Simulation summary

1. RuPt4 (R-3m, #166): r²SCAN interband imaginary permittivity ε″ at 0.5 eV 216, interband imaginary permittivity ε″ at 0.75 eV 126, interband imaginary permittivity ε″ at 1 eV 87, interband imaginary permittivity ε″ at 1.25 eV 47, interband imaginary permittivity ε″ at 1.5 eV 33, interband imaginary permittivity ε″ at 2 eV 25
2. C9H6Cu3O9 (P2_1/m, #11): r2SCAN+rVV10 ratio of bulk modulus to shear modulus 1.84, P-wave velocity V_P 4.97 km s⁻¹, v_t 2.79 km s⁻¹, mean sound velocity v_m 3.10 km s⁻¹, Debye temp. 431 K, theoretical minimum κ_L 1.3 W m⁻¹ K⁻¹
3. ScZr3Ni8 (R3m, #160): r²SCAN plasma frequency 2.96 eV, r.m.s. Fermi speed 2.52 ×10⁵ m/s, ρ_0λ product 15.2 ×10⁻¹⁶ Ω m², ω_p,min 2.77 eV, largest principal value of ω_p 3.05 eV, ρλ along the most favorable axis 14.3 ×10⁻¹⁶ Ω m²
4. Ba2MgRe2N6 (R-3m): r2SCAN shifted to the HSE06 gap computed energy difference ΔE (absorption onset minus band gap) 0.71 eV, E_onset (direct absorption, α = 10/μm) 3.47 eV, coefficient of direct absorption for 589 nm light 0.00 per μm, ideal solar cell efficiency for a 0.5 μm thick absorber with direct absorption only 3.0 %
5. Ga2(SeO4)3 (gallium(III) selenate) (R-3, #148): r²SCAN bulk modulus B_0 58 GPa
6. AlGe (P-1, #2): r²SCAN Al 3p contribution to N(E_F) in states per eV per Al atom 0.009, Ge 4s contribution to N(E_F) in states per eV per Ge atom 0.006, Ge 4p contribution to N(E_F) in states per eV per Ge atom 0.020
7. Sc(H2PO4)3 (R3c): r²SCAN electron DOS mass m_de 7.3 m_e, N_c at 300 K 5e+20 cm^-3, energy separation between the two lowest conduction bands 0.00 eV, hole effective mass m_h* 8.5 m_e, valence band DOS mass 6.8 m_e, valence band effective density of states N_v at 300 K 4.5e+20 cm^-3
8. BaInAs (P3m1): r2SCAN+rVV10 shifted to the HSE06 gap computed energy difference ΔE (absorption onset minus band gap) 0.18 eV, E_onset (direct absorption, α = 10/μm) 1.36 eV, coefficient of direct absorption for 589 nm light 36 per μm, ideal solar cell efficiency for a 0.5 μm thick absorber with direct absorption only 22.7 %
9. FeCoP2 (Pmn2_1, #31), 57Fe Mössbauer spectrum: r²SCAN δ(Fe) relative to α-Fe 0.22 mm/s, Fe quadrupole splitting 0.32 mm/s, iron electric field gradient (V_zz) 1.70 ×10²¹ V/m², (V_xx − V_yy)/V_zz at the Fe site 0.89
10. GdRh5 (P6/mmm): r²SCAN E_form -0.31 eV per atom
11. PuCu2 (Imma, #74): r²SCAN DOS at the Fermi level (SOC included) 0.84 per eV per atom
12. FrIO3 (R3m): r²SCAN ΔE(VB1–VB2) 0.45 eV